Simulation summary

- gaseous SeEt2, name: diethylselenium: binary-encounter-Bethe (BEB) theory on G0W0 levels//ωB97X-D3(BJ) (remark: not checked against measurements) total electron-impact ionization cross section at 70 eV 17.0 Å², total electron-impact ionization cross section at 100 eV 16.1 Å², total electron-impact ionization cross section at 200 eV 12.3 Å², total electron-impact ionization cross section at 500 eV 7.04 Å², total electron-impact ionization cross section at 1000 eV 4.22 Å²
- gaseous TiCl3, name: titanium trichloride: binary-encounter-Bethe (BEB) theory on G0W0 levels//ωB97X-D3(BJ) (remark: not checked against measurements) total electron-impact ionization cross section at 70 eV 13.5 Å², total electron-impact ionization cross section at 100 eV 13.0 Å², total electron-impact ionization cross section at 200 eV 10.2 Å², total electron-impact ionization cross section at 500 eV 5.90 Å², total electron-impact ionization cross section at 1000 eV 3.56 Å²
- gaseous InHI, name: hydridoiodoindium: binary-encounter-Bethe (BEB) theory on G0W0 levels//ωB97X-D3(BJ) (remark: not checked against measurements) total electron-impact ionization cross section at 70 eV 10.7 Å², total electron-impact ionization cross section at 100 eV 9.93 Å², total electron-impact ionization cross section at 200 eV 7.54 Å², total electron-impact ionization cross section at 500 eV 4.38 Å², total electron-impact ionization cross section at 1000 eV 2.66 Å²
- gaseous Sn(OH)(OiPr), name: hydroxo(isopropoxo)tin: binary-encounter-Bethe (BEB) theory on G0W0 levels//ωB97X-D3(BJ) (remark: not checked against measurements) total electron-impact ionization cross section at 70 eV 16.5 Å², total electron-impact ionization cross section at 100 eV 16.2 Å², total electron-impact ionization cross section at 200 eV 12.9 Å², total electron-impact ionization cross section at 500 eV 7.61 Å², total electron-impact ionization cross section at 1000 eV 4.62 Å²
- gaseous MgPh2, name: diphenylmagnesium: binary-encounter-Bethe (BEB) theory on G0W0 levels//ωB97X-D3(BJ) (remark: not checked against measurements) total electron-impact ionization cross section at 70 eV 32.2 Å², total electron-impact ionization cross section at 100 eV 30.7 Å², total electron-impact ionization cross section at 200 eV 23.8 Å², total electron-impact ionization cross section at 500 eV 13.7 Å², total electron-impact ionization cross section at 1000 eV 8.24 Å²
- gaseous IrCl2(OH), name: dichloro(hydroxo)iridium: binary-encounter-Bethe (BEB) theory on G0W0 levels//ωB97X-D3(BJ) (remark: not checked against measurements; a ground state's spin is unsure) total electron-impact ionization cross section at 70 eV 15.3 Å², total electron-impact ionization cross section at 100 eV 14.9 Å², total electron-impact ionization cross section at 200 eV 11.9 Å², total electron-impact ionization cross section at 500 eV 7.02 Å², total electron-impact ionization cross section at 1000 eV 4.26 Å²
- gaseous IrCl, name: iridium monochloride: binary-encounter-Bethe (BEB) theory on G0W0 levels//ωB97X-D3(BJ) (remark: not checked against measurements) total electron-impact ionization cross section at 70 eV 11.1 Å², total electron-impact ionization cross section at 100 eV 10.6 Å², total electron-impact ionization cross section at 200 eV 8.24 Å², total electron-impact ionization cross section at 500 eV 4.80 Å², total electron-impact ionization cross section at 1000 eV 2.90 Å²
- gaseous Al(tBu)3, name: tris(tert-butyl)aluminium: binary-encounter-Bethe (BEB) theory on G0W0 levels//ωB97X-D3(BJ) (remark: not checked against measurements) total electron-impact ionization cross section at 70 eV 39.9 Å², total electron-impact ionization cross section at 100 eV 38.2 Å², total electron-impact ionization cross section at 200 eV 29.7 Å², total electron-impact ionization cross section at 500 eV 17.1 Å², total electron-impact ionization cross section at 1000 eV 10.3 Å²
- gaseous BCl2(StBu), name: (tert-butanethiolato)dichloroborane: binary-encounter-Bethe (BEB) theory on G0W0 levels//ωB97X-D3(BJ) (remark: not checked against measurements) total electron-impact ionization cross section at 70 eV 23.8 Å², total electron-impact ionization cross section at 100 eV 22.8 Å², total electron-impact ionization cross section at 200 eV 17.6 Å², total electron-impact ionization cross section at 500 eV 10.1 Å², total electron-impact ionization cross section at 1000 eV 6.06 Å²
- gaseous MoO2(Me-amd)2, name: bis(N,N'-dimethylacetamidinato)dioxomolybdenum: binary-encounter-Bethe (BEB) theory on G0W0 levels//ωB97X-D3(BJ) (remark: not checked against measurements) total electron-impact ionization cross section at 70 eV 39.9 Å², total electron-impact ionization cross section at 100 eV 39.2 Å², total electron-impact ionization cross section at 200 eV 31.6 Å², total electron-impact ionization cross section at 500 eV 18.8 Å², total electron-impact ionization cross section at 1000 eV 11.5 Å²
- gaseous IrO2I2, name: diiododioxoiridium: binary-encounter-Bethe (BEB) theory on G0W0 levels//ωB97X-D3(BJ) (remark: not checked against measurements) total electron-impact ionization cross section at 70 eV 18.4 Å², total electron-impact ionization cross section at 100 eV 17.7 Å², total electron-impact ionization cross section at 200 eV 13.9 Å², total electron-impact ionization cross section at 500 eV 8.15 Å², total electron-impact ionization cross section at 1000 eV 4.94 Å²
- gaseous In(O)H, name: hydridooxoindium: binary-encounter-Bethe (BEB) theory on G0W0 levels//ωB97X-D3(BJ) (remark: not checked against measurements) total electron-impact ionization cross section at 70 eV 6.97 Å², total electron-impact ionization cross section at 100 eV 6.95 Å², total electron-impact ionization cross section at 200 eV 5.87 Å², total electron-impact ionization cross section at 500 eV 3.68 Å², total electron-impact ionization cross section at 1000 eV 2.31 Å²
- gaseous Sc(tBu)Cl2, name: (tert-butyl)dichloroscandium: binary-encounter-Bethe (BEB) theory on Hartree-Fock orbitals with an ωB97M-V threshold (remark: not checked against measurements) total electron-impact ionization cross section at 70 eV 20.0 Å², total electron-impact ionization cross section at 100 eV 19.3 Å², total electron-impact ionization cross section at 200 eV 15.2 Å², total electron-impact ionization cross section at 500 eV 8.86 Å², total electron-impact ionization cross section at 1000 eV 5.35 Å²
- gaseous AuMe3, name: trimethylgold: binary-encounter-Bethe (BEB) theory on G0W0 levels//ωB97X-D3(BJ) (remark: not checked against measurements) total electron-impact ionization cross section at 70 eV 17.0 Å², total electron-impact ionization cross section at 100 eV 16.5 Å², total electron-impact ionization cross section at 200 eV 13.1 Å², total electron-impact ionization cross section at 500 eV 7.71 Å², total electron-impact ionization cross section at 1000 eV 4.68 Å²
- gaseous RhH(PF3)3, name: hydridotris(trifluorophosphine)rhodium: binary-encounter-Bethe (BEB) theory on G0W0 levels//ωB97X-D3(BJ) (remark: not checked against measurements) total electron-impact ionization cross section at 70 eV 23.1 Å², total electron-impact ionization cross section at 100 eV 24.1 Å², total electron-impact ionization cross section at 200 eV 21.4 Å², total electron-impact ionization cross section at 500 eV 13.8 Å², total electron-impact ionization cross section at 1000 eV 8.71 Å²
- gaseous Sn(OMe)2, name: dimethoxotin: binary-encounter-Bethe (BEB) theory on G0W0 levels//ωB97X-D3(BJ) (remark: not checked against measurements) total electron-impact ionization cross section at 70 eV 14.0 Å², total electron-impact ionization cross section at 100 eV 13.6 Å², total electron-impact ionization cross section at 200 eV 10.9 Å², total electron-impact ionization cross section at 500 eV 6.44 Å², total electron-impact ionization cross section at 1000 eV 3.91 Å²
- gaseous GaMe2(NMe2), name: (dimethylamido)dimethylgallium: binary-encounter-Bethe (BEB) theory on G0W0 levels//ωB97X-D3(BJ) (remark: not checked against measurements) total electron-impact ionization cross section at 70 eV 18.5 Å², total electron-impact ionization cross section at 100 eV 18.0 Å², total electron-impact ionization cross section at 200 eV 14.4 Å², total electron-impact ionization cross section at 500 eV 8.67 Å², total electron-impact ionization cross section at 1000 eV 5.35 Å²
- gaseous C2Cl4, name: tetrachloroethylene: binary-encounter-Bethe (BEB) theory on G0W0 levels//ωB97X-D3(BJ) (remark: not checked against measurements) total electron-impact ionization cross section at 70 eV 16.9 Å², total electron-impact ionization cross section at 100 eV 16.3 Å², total electron-impact ionization cross section at 200 eV 12.6 Å², total electron-impact ionization cross section at 500 eV 7.27 Å², total electron-impact ionization cross section at 1000 eV 4.37 Å²
- gaseous SiCpCl, name: chloro(cyclopentadienyl)silicon: binary-encounter-Bethe (BEB) theory on G0W0 levels//ωB97X-D3(BJ) (remark: not checked against measurements) total electron-impact ionization cross section at 70 eV 19.0 Å², total electron-impact ionization cross section at 100 eV 18.1 Å², total electron-impact ionization cross section at 200 eV 13.9 Å², total electron-impact ionization cross section at 500 eV 7.95 Å², total electron-impact ionization cross section at 1000 eV 4.77 Å²